{"formula": "WCl5 adsorbed on the clean GaN(10-10) surface", "case": "molecularly adsorbed at 1.01 per nm²", "xc": "ωB97M-V//r2SCAN+rVV10", "remark": "not checked against measurements; at best metastable, as a reacted form is lower in r2SCAN+rVV10", "adsorption energy E_ads (negative = exothermic) [eV]": -4.61}